Simulation summary

SnRh$_2$Ti$_2$ (P4/mbm) by r2SCAN => wavelength at the reflectance minimum 410 nm, reflectance at the local minimum of the reflection spectrum 52 %
Ti$_4$LuCa$_3$O$_{12}$ (Pm) by r2SCAN+U => N_3d(E$_F$) of Ca in states/(eV·Ca atom) 0.015, N_5d(E$_F$) of Lu in states/(eV·Lu atom) 0.018, N_4f(E$_F$) of Lu in states/(eV·Lu atom) 0.001, N_3d(E$_F$) of Ti in states/(eV·Ti atom) 0.72, N_2p(E$_F$) of O in states/(eV·O atom) 0.023
Ga$_3$Ir$_2$La (Cmcm) by r2SCAN => free-carrier plasma frequency 3.98 eV, Fermi velocity v$_F$ (rms) 4.98 ×10⁵ m/s, ρ$_0$ × λ 16.9 ×10⁻¹⁶ Ω m², min. plasma freq. 3.63 eV, largest intraband plasma frequency 4.41 eV, electrical resistivity times electron mean free path (ρ·λ) for transport along the best axis 14.8 ×10⁻¹⁶ Ω m²
Sc3MgGa (Cmcm) by r2SCAN => 3d orbital population per Sc atom (occupied states) 1.9, occupied Sc 3d band centre relative to E$_F$ -1.18 eV, 4s orbital population per Ga atom (occupied states) 1.3, occupied Ga 4s band centre relative to E$_F$ -6.42 eV, 4p orbital population per Ga atom (occupied states) 3.1, occupied Ga 4p band centre relative to E$_F$ -2.12 eV
Al$_3$LiK$_2$F$_{12}$ (R$\bar{3}$m) by r2SCAN shifted to the HSE06 gap => energy at which direct absorption first reaches 1 per micrometre 9.26 eV, theoretical absorption threshold measured from the band-gap energy 0.30 eV, energy at which direct absorption first reaches 10 per micrometre 10.40 eV, direct contribution to the absorption coefficient at 589 nm 0.00 per μm, photovoltaic efficiency limit of a 0.5 μm film from direct optical transitions 0.0 %
K2CeCdS4 (P2/m) by r2SCAN+rVV10 => effective mass of holes in the b direction 0.65 mₑ, effective mass of holes at 6° to the bc-plane normal 2.5 mₑ, m$_h$ at 6° to [001] 7.7 mₑ
LiSiBS$_4$ (I$\bar{4}$) by r2SCAN => ΔE$_f$ -0.8 eV/atom
MoTlLiCl$_6$ (C2) by HSE06 => theoretical smallest direct band-gap energy E$_g$,dir 1.28 eV